At the HSE06-D3(BJ)//r²SCAN+rVV10 level, the reaction O-H* + AlH3(NMe3) → O-AlH2(NMe3)* + H2 (AlH3(NMe3) = trihydrido(trimethylamine)aluminium) on non-crystalline SiO2 with 4.1 surface OH groups per square nanometer (A = 1.45 nm² per cell) (remark: r2SCAN+rVV10 missed its lab check on barriers; one patch of a glass that a learned potential made; the slab has a lower form) shows an activation barrier (from the adsorbed state) of 0.52 eV and a transition-state energy (relative to the separated reactants) of -0.76 eV.